First-principles data

- monoclinic Ca3Pd2As4 in C2/m, (001) surface, t_film = 16.1 Å: optB88-vdW average DOS within approximately ±0.2 eV of the Fermi level 0.434 states/eV per atom
- monoclinic Ag2CuIn4 in C2/m: GGA-PBEsol atomic volume 20.6 Å³/atom
- tetragonal Zr2Pt2GaBi in I-42d, Si-for-Ga substitution, 1-in-4 replacement: GGA-PBEsol substitutional energy 0.57 eV
- cubic platinum(II,IV) oxide in Pm-3n: r²SCAN E_form -0.59 eV/atom; vs experiment: Pt3O4 (phase not stated): formation enthalpy = -39 kcal/mol, or -0.242 eV/atom (298 K)
- FeSi-type PtAl, Zn-for-Pt substitution, 1-in-16 replacement: DFT-LDA (remark: doubtful: it includes the strain energy of another functional's geometry) substitutional energy 1.71 eV
- tetragonal Ta4RhCo in P4/mcc, Fe-for-Co substitution, 1-in-4 replacement: r²SCAN average DOS within approximately ±0.4 eV of the Fermi level 0.828 states/eV per atom
- tetragonal vanadium(III) oxyfluoride in P4_12_12: r²SCAN maximum spin magnetic moment on a single atom 1.645 Bohr magnetons
- triclinic Bi2CN17 in P1, pair in the close arrangement: HSE06+D3(BJ) (remark: doubtful: it includes the strain energy of another functional's geometry) E_int of the pair (< 0 for attraction) -1.593 eV
- monoclinic Sc4BiTe2Se in P2/m, neutral B at an interstitial site, supercell of 32 atoms: GGA-PBEsol average DOS within approximately ±0.4 eV of the Fermi level 0.553 states/eV per atom
- monoclinic PtIn5 in P2_1/m, (100) surface, t_film = 8.3 Å: GGA-PBEsol work function 4.07 eV
- α-diplatinum silicide, Cd-for-Si substitution, 1-in-8 replacement: r2SCAN-L (remark: doubtful: it includes the strain energy of another functional's geometry) substitutional energy 1.96 eV
- SrMgIn3 in I-4m2, Ag substituting for In (5-fold site), 1 in 15: vdW-DF-C09 average DOS within approximately ±0.4 eV of the Fermi level 0.329 states/eV per atom
- rhombohedral BaCaBiBr in R-3m: HSE calculated largest eigenvalue gap in the neighborhood of the Fermi level 2.453 eV, calculated HOMO-LUMO energy gap ΔEHL 2.453 eV
- alpha-Ta2C in P-3m1: DFT-LDA average DOS within approximately ±0.4 eV of the Fermi level 0.285 states/eV per atom
- tetragonal MgMnSi in P4/nmm, (100) surface, t_film = 7.6 Å: DFT-LDA work function 4.34 eV
- HfRe2 in P63/mmc: vdW-DF-C09 (remark: doubtful: it includes the strain energy of another functional's geometry) E_form -0.36 eV/atom